Calculated properties

crystal & system & theory & remark & result \\
\hline
SiCl4 adsorbed on Si-terminated tetragonal WSi2(112) precovered with 6.4 Br per nm² & 1.24 nm² cell & optB88-vdW//rev-vdW-DF2 & the same calculation in rev-vdW-DF2 missed its lab check on clean surfaces; the surface itself rearranges; the layer rearranges into a lower form than its reference; the layer has a lower arrangement that the search missed & adsorption energy (negative if bound) -0.38 eV; change in adsorption energy from the clean surface (positive if weaker) 0.14 eV \\
SiH$_{2}$I$_{2}$(ads) on TaSi$_{2}$(10$\bar{1}$2) (Si-term., 7.9 CH$_{3}$O/nm² preadsorbed) & in-plane cell area 1.53 nm² & rev-vdW-DF2 & this method missed its lab check on clean surfaces; the surface itself rearranges; the layer rearranges into a lower form than its reference; an adsorbed state may be short-lived; it may split as it lands; the layer has a lower arrangement that the search missed; the search may have missed a lower arrangement of the layer; may include a further rebuilding of the surface & adsorption energy (negative if bound) -0.39 eV \\
Mo(CO)6 adsorbed on fluorinated wurtzite ZnO(10-10), with 11.9 F per nm² & coverage 0.75 per nm², intact & rev-vdW-DF2//r2SCAN+rVV10 & not checked against measurements; the surface is metastable, as it has a lower form & adsorption energy (negative if bound) -0.44 eV \\
AlH(CH3)2 adsorbed on Al/Ni-terminated NiAl(110) precovered with 3.7 (Cp) per nm² & 1.64 nm² cell & r2SCAN+rVV10//rev-vdW-DF2 & the same calculation in rev-vdW-DF2 missed its lab check on clean surfaces; the layer rearranges into a higher form than its reference, and a lower one may exist & adsorption energy (negative if bound) -1.49 eV \\
1,1,1,5,5,5-hexafluoro-2,4-pentanedione (enol tautomer) adsorbed on bare Cu(100) & undissociated, 0.99 molecules/nm² & vdW-DF2 & the same calculation in r2SCAN+rVV10 missed its lab check & adsorption energy (negative if bound) -0.39 eV \\
CH$_{3}$ on Ir(111) with 1.9 hfac nm⁻² preadsorbed & 1.61 nm² cell, hfac: hexafluoroacetylacetonate & optB88-vdW//rev-vdW-DF2 & the same calculation in rev-vdW-DF2 missed its lab check on clean surfaces & adsorption energy (negative if bound) -2.09 eV \\
cyclo[CH(CH2CH3)CH2CH2CH2CH2] adsorbed on Rh(100) & - & optB88-vdW//rev-vdW-DF2 & the same calculation in rev-vdW-DF2 missed its lab check & adsorption energy (negative if bound) -1.01 eV; formation energy (against CH4(g) and H2(g)) 3.64 eV \\
Ru(C2H5)Cp(CO)2 adsorbed on Ru(10-15) precovered with 8.9 O per nm² & in-plane cell area 1.69 nm² & r2SCAN+rVV10//rev-vdW-DF2 & the same calculation in rev-vdW-DF2 missed its lab check on clean surfaces; the layer rearranges into a higher form than its reference, and a lower one may exist; the layer has a lower arrangement that the search missed; the search may have missed a lower arrangement of the layer & adsorption energy (negative if bound) -2.13 eV \\
AlH$_{2}$(CH$_{2}$CHCH$_{2}$) adsorbed on the Al-terminated Ni$_{2}$Al$_{3}$(10$\bar{1}$1) surface & - & optB88-vdW//rev-vdW-DF2 & the same calculation in rev-vdW-DF2 missed its lab check & adsorption energy (negative if bound) -2.65 eV; formation energy (against Al(s), CH4(g) and H2(g)) 1.27 eV \\
Pt(MeCp)Me3 adsorbed on GaN(0001), with NH2 on three in four of the top Ga atoms and NH3 on the rest & coverage 0.95 per nm², intact & r2SCAN+rVV10 & not checked against measurements; the slab has an unscreened polarization field & adsorption energy (negative if bound) -0.63 eV \\
PH$_{3}$ over a complete fcc-hollow H adlayer on Co(0001) & undissociated, 1.19 molecules/nm² & vdW-DF2 & not checked against measurements & adsorption energy (negative if bound) 0.01 eV \\
MoCl5 adsorbed on Si-terminated tetragonal MoSi2(112) precovered with 6.5 Cl per nm² & 1.24 nm² cell & rev-vdW-DF2 & this method missed its lab check on clean surfaces; the surface itself rearranges; the layer rearranges into a higher form than its reference, and a lower one may exist; an adsorbed state may be short-lived; may include a further rebuilding of the surface & adsorption energy (negative if bound) -1.19 eV \\
SiH(NMe2)3 adsorbed on bare hexagonal La2O3(0001) & undissociated, 0.83 molecules/nm² & ωB97M-V//r2SCAN+rVV10 & not checked against measurements & adsorption energy (negative if bound) -1.46 eV \\
H$_{2}$ on I/Mo(110) at an I precoverage of 6.2 atoms/nm² & in-plane cell area 1.12 nm² & r2SCAN+rVV10//rev-vdW-DF2 & the same calculation in rev-vdW-DF2 missed its lab check on clean surfaces & adsorption energy (negative if bound) -0.24 eV \\
iPrOH adsorbed on hydroxylated β-Ga2O3(010), with 5.8 terminal OH and 5.8 bridging OH per nm² & undissociated, 0.73 molecules/nm² & r2SCAN+rVV10 & not checked against measurements & adsorption energy (negative if bound) -1.19 eV \\
CH$_{4}$ adsorbed on a bare GaSb(110) slab & undissociated, 0.63 molecules/nm² & r2SCAN+rVV10 & this method missed its lab check & adsorption energy (negative if bound) -0.18 eV \\
AlEt3 adsorbed on α-cristobalite SiO2(101) with 4.9 F per nm² & undissociated, 0.61 molecules/nm² & ωB97M-V//r2SCAN+rVV10 & not checked against measurements; counts from the monomer, though the vapour can be largely dimers & adsorption energy (negative if bound) -0.71 eV \\
PH$_{3}$ on AlN(0001) where each top Al atom carries either OH (three in four) or H$_{2}$O (one in four) & undissociated, 1.00 molecules/nm² & ωB97M-V//r2SCAN+rVV10 & not checked against measurements; the slab has an unscreened polarization field; the surface is metastable, as it has a lower form & adsorption energy (negative if bound) -0.23 eV \\
SiH2(NEt2)2 adsorbed on bare GaAs(110) & undissociated, 0.55 molecules/nm² & r2SCAN+rVV10 & this method missed its lab check & adsorption energy (negative if bound) -1.05 eV \\
acetic acid adsorbed on a free monolayer of MoSe2 & undissociated, 0.66 molecules/nm² & r2SCAN+rVV10 & not checked against measurements & adsorption energy (negative if bound) -0.31 eV \\
SiH3N(CH3)2 adsorbed on Si-terminated PtSi(011) (axes b < a < c) precovered with 3.8 CH3 per nm² & in-plane cell area 1.58 nm² & optB88-vdW//rev-vdW-DF2 & the same calculation in rev-vdW-DF2 missed its lab check on clean surfaces & adsorption energy (negative if bound) -1.10 eV; change in adsorption energy from the clean surface (positive if weaker) 0.33 eV \\
SiH$_{2}$I$_{2}$/NiSi(111) (Ni/Si termination, acac precoverage 1.9 × 10¹⁴ cm⁻²) & 1.54 nm² cell, acac: acetylacetonate & optB88-vdW//rev-vdW-DF2 & the same calculation in rev-vdW-DF2 missed its lab check on clean surfaces & adsorption energy (negative if bound) -0.81 eV \\
SiF$_{3}$CH$_{3}$ adsorbed on Ti$_{5}$Si$_{3}$(0001) exposing both Si and Ti atoms & - & r2SCAN+rVV10//rev-vdW-DF2 & the same calculation in rev-vdW-DF2 missed its lab check; run without spin, with rev-vdW-DF2's change with spin added; the program warned about an electronic state & adsorption energy (negative if bound) -1.52 eV; formation energy (against CH4(g), SiH4(g), HF(g) and H2(g)) -5.64 eV \\
AsH$_{3}$ adsorbed on chlorinated rutile TiO$_{2}$(110) with 2.6 terminal and 2.6 bridging Cl per nm² & undissociated, 0.87 molecules/nm² & r2SCAN+rVV10 & not checked against measurements; depends on the slab's thickness & adsorption energy (negative if bound) -0.82 eV \\
adsorbed MoF$_{5}$ on the Si-terminated (110) surface of Mo$_{3}$Si at a preadsorbed Si coverage of 17.7 atoms nm⁻² & in-plane cell area 1.35 nm² & RPBE//rev-vdW-DF2 & the same calculation in rev-vdW-DF2 missed its lab check on clean surfaces; the surface itself rearranges; the search may have missed a lower arrangement of the layer & adsorption energy (negative if bound) -0.68 eV \\
SiHCl$_{3}$ on Si(111) whose top Si atoms each carry one Cl & undissociated, 0.87 molecules/nm² & ωB97M-V//r2SCAN+rVV10 & not checked against measurements & adsorption energy (negative if bound) -0.33 eV \\
EtOH adsorbed on hydroxylated MgO(111), with 13.1 bridging OH per nm² & undissociated, 1.09 molecules/nm² & HSE06-D3//r2SCAN+rVV10 & not checked against measurements & adsorption energy (negative if bound) -0.67 eV \\
RuCl2(CO)3 adsorbed on Ru/Si-terminated CsCl-type RuSi(110) precovered with 10.3 H per nm² & 0.97 nm² cell & optB88-vdW//rev-vdW-DF2 & the same calculation in rev-vdW-DF2 missed its lab check on clean surfaces & adsorption energy (negative if bound) -1.91 eV; change in adsorption energy from the clean surface (positive if weaker) 1.18 eV \\
Al(CH3CH(CH2)CH3)2(iPr-amd) adsorbed on Al/Cu-terminated θ-CuAl2(101) & iPr-amd: N,N'-diisopropylacetamidinate & rev-vdW-DF2 & this method missed its lab check & adsorption energy (negative if bound) -1.16 eV; formation energy (against Al(s), CH4(g), NH3(g) and H2(g)) 9.34 eV \\
MeOH adsorbed on bare tetragonal W2N(001), of the β-Mo2N type & undissociated, 0.68 molecules/nm² & vdW-DF2 & the same calculation in r2SCAN+rVV10 missed its lab check; the surface is metastable, as it has a lower form & adsorption energy (negative if bound) -0.99 eV \\
SiH$_{3}$CH$_{3}$ adsorbed on a silicon-terminated C54 TiSi$_{2}$(111) surface already carrying 4.4 CH$_{3}$CH(CH$_{3}$)O per square nanometer & in-plane cell area 1.36 nm² & RPBE//rev-vdW-DF2 & the same calculation in rev-vdW-DF2 missed its lab check on clean surfaces; the surface itself rearranges; the layer rearranges into a lower form than its reference; an adsorbed state may be short-lived; the search may have missed a lower arrangement of the layer & adsorption energy (negative if bound) 0.11 eV \\
CH$_{2}$CCH$_{2}$ adsorbed at 7.6 Si nm⁻² precoverage on the Ni-terminated δ-Ni$_{2}$Si(100) surface (axes b<a<c) & in-plane cell area 1.05 nm² & optB88-vdW//rev-vdW-DF2 & the same calculation in rev-vdW-DF2 missed its lab check on clean surfaces & adsorption energy (negative if bound) -1.92 eV; change in adsorption energy from the clean surface (positive if weaker) -0.29 eV \\